{"compound": "NiAgAl3", "space_group": "R3m", "system": "(11-20) surface, 4.2 Å film", "method": "DFT (LDA)", "remark": "doubtful: the cells may differ in a second way, such as a distortion that only some of them made, so their differences needn't come from the stated change", "density of states within about 0.2 eV of the Fermi level [states/eV per atom]": 0.720}
{"compound": "TaCo6Al5", "space_group": "#65", "system": "(010) face, film thickness 18.3 Å", "method": "BEEF-vdW", "density of states within about 0.2 eV of the Fermi level [states/eV per atom]": 0.577, "spin polarisation near the Fermi level [%]": 19.12, "largest spin moment on one atom [μB]": 0.381}
{"compound": "AuAgIn", "space_group": "#129", "system": "(100) face, film thickness 8.9 Å", "method": "DFT-HSE06", "remark": "doubtful", "density of states within about 0.2 eV of the Fermi level [states/eV per atom]": 0.252}
{"compound": "CdO", "space_group": "#225", "method": "DFT (LDA)", "density of states within about 0.2 eV of the Fermi level [states/eV per atom]": 0.254, "mean Fermi velocity [10⁵ m/s]": 2.278}
{"compound": "VMoMnFeAl", "space_group": "R3m", "method": "DFT (LDA)", "density of states within about 0.2 eV of the Fermi level [states/eV per atom]": 0.584}
{"compound": "MgEr2", "space_group": "#139", "system": "(001) face, film thickness 13.2 Å", "method": "DFT-PBEsol", "remark": "doubtful", "density of states within about 0.2 eV of the Fermi level [states/eV per atom]": 5.729}
{"compound": "La3Ag3In", "space_group": "P-1", "system": "(010) surface, 11.2 Å film", "method": "r2SCAN+SOC", "density of states within about 0.2 eV of the Fermi level [states/eV per atom]": 1.024}
{"compound": "Mg5LaY2", "space_group": "I4/mmm", "system": "(100) surface, 7.9 Å film", "method": "DFT-HSE06", "density of states within about 0.2 eV of the Fermi level [states/eV per atom]": 0.863}
{"compound": "Nb3N", "space_group": "#62", "system": "(100) face, film thickness 11.0 Å", "method": "DFT-HSE06", "density of states within about 0.2 eV of the Fermi level [states/eV per atom]": 0.342}
{"compound": "Ag6Al", "space_group": "#148", "system": "(0001) face, film thickness 4.7 Å", "method": "HISS", "remark": "doubtful", "density of states within about 0.2 eV of the Fermi level [states/eV per atom]": 0.229}
{"compound": "SrAg2GaS4", "system": "thin (100)-oriented layer, approximately 10 Å thick, indexed in the unit cell of the ordered structure", "method": "DFT-r2SCAN", "density of states within about 0.2 eV of the Fermi level [states/eV per atom]": 0.424}
{"compound": "Au4Ag3", "space_group": "Immm", "system": "(110) surface, 11.7 Å film", "method": "DFT-PBEsol", "density of states within about 0.2 eV of the Fermi level [states/eV per atom]": 0.291}